Computed values

Formula	Space group	Theory	Electrons per atom (filled shells, O 2p)	Band centre from the valence band top (filled shells, O 2p) [eV]
Na2YWO4(PO4)	Ibca	r2SCAN	4.9	-1.87